Compound, Space group, Case, Method, Calculated band gap [eV]
Ni3AgCuIn intermetallic, P-6m2, pressurized to 2.5 GPa, DFT (LDA), 0.00
NiCuAl intermetallic, P3m1, ε_biax = +3.6% in the (10-10) plane, DFT-PBEsol, 0.00